1. gaseous TiF4(NCMe), name: (acetonitrile)tetrafluorotitanium: B2GP-PLYP-D3(BJ)//ωB97X-D3(BJ) (remark: not checked against measurements; the ion may have a lower form) AEA (anion consists of loosely bound fragments) 1.59 eV
2. gaseous VCpF, name: (cyclopentadienyl)fluorovanadium: CCSD(T)//ωB97X-D3(BJ) (remark: not checked against measurements; a ground state's spin is unsure; the ion is at best metastable; a dipole-bound anion wouldn't show in this basis) adiabatic electron affinity -0.08 eV
3. gaseous MgCp(NHtBu), name: (tert-butylamido)(cyclopentadienyl)magnesium: ωB97M-V//ωB97X-D3(BJ) (remark: not checked against measurements; the ion is at best metastable) adiabatic electron affinity -0.15 eV, vertical electron detachment energy of the anion 0.43 eV
4. gaseous GaCpMe2, name: (cyclopentadienyl)dimethylgallium: ωB97M-V//ωB97X-D3(BJ) (remark: not checked against measurements) adiabatic electron affinity 0.11 eV, vertical electron detachment energy of the anion 1.19 eV
5. gaseous MoCl4(py), name: tetrachloro(pyridine)molybdenum: ωB97M-V//ωB97X-D3(BJ) (remark: not checked against measurements) adiabatic electron affinity 2.73 eV
6. gaseous Ru(CO)3(NCMe), name: (acetonitrile)tricarbonylruthenium: B2GP-PLYP-D3(BJ)//ωB97X-D3(BJ) (remark: not checked against measurements; the ion may have a lower form) EA_ad (rearranged anion structure) 1.06 eV
7. gaseous Hf(NHMe)(NMe2)3, name: tris(dimethylamido)(methylamido)hafnium: ωB97M-V//ωB97X-D3(BJ) (remark: not checked against measurements; the ion is at best metastable) adiabatic electron affinity -0.74 eV, vertical electron detachment energy of the anion 0.25 eV
8. gaseous 4-MeOC6H4NH2, name: 4-methoxyaniline: CCSD(T)//ωB97X-D3(BJ) (remark: not checked against measurements; the ion is at best metastable) AEA (anion consists of loosely bound fragments) -0.49 eV, VDE (anion optimizes to a loose complex of fragments) 2.45 eV
9. gaseous MgCp(OtBu), name: (tert-butoxo)(cyclopentadienyl)magnesium: PBE0-D3(BJ)//ωB97X-D3(BJ) (remark: not checked against measurements; the ion is at best metastable) adiabatic electron affinity 0.14 eV, vertical electron detachment energy of the anion 0.90 eV
10. gaseous Mo(MeCp), name: (methylcyclopentadienyl)molybdenum: CCSD(T)//ωB97X-D3(BJ) adiabatic electron affinity 1.09 eV
11. gaseous FeCp(CO), name: carbonyl(cyclopentadienyl)iron: B2GP-PLYP-D3(BJ)//ωB97X-D3(BJ) (remark: not checked against measurements; spin-contaminated; this method's vertical and adiabatic electronic energies are in an impossible order, so at least one is poor) adiabatic electron affinity 0.91 eV, vertical electron detachment energy of the anion 0.66 eV
12. gaseous GaMe2(iPr-amd), name: (N,N'-diisopropylacetamidinato)dimethylgallium: PBE0-D3(BJ)//ωB97X-D3(BJ) (remark: not checked against measurements; the ion is at best metastable; a dipole-bound anion wouldn't show in this basis) adiabatic electron affinity -0.79 eV